Calculated properties

r²SCAN with spin–orbit coupling gives MgTa₂N₄ [Cmcm, orthorhombic] (remark: The undoped crystal's own electrons and holes change the coefficient by 10 μV/K or more up to 10¹⁸ per cm³ at 900 K, and the second set's often at heavier doping and lower temperature too. Those values hang on the gap, and on giving electrons and holes the same relaxation time. r2SCAN usually makes a gap too narrow. HSE06 gives these bands a gap of 1.29 eV) an a-axis electrical conductivity per relaxation time σ/τ of the undoped material at 600 K of 0.0034 ×10¹⁸ per Ω m s, an a-axis electrical conductivity per relaxation time σ/τ of the undoped material at 900 K of 0.077 ×10¹⁸ per Ω m s, a b-axis electrical conductivity per relaxation time σ/τ of the undoped material at 600 K of 0.0016 ×10¹⁸ per Ω m s, a b-axis electrical conductivity per relaxation time σ/τ of the undoped material at 900 K of 0.039 ×10¹⁸ per Ω m s, an intrinsic σ/τ along c at 600 K of 0.0014 ×10¹⁸ per Ω m s and an intrinsic σ/τ along c at 900 K of 0.029 ×10¹⁸ per Ω m s.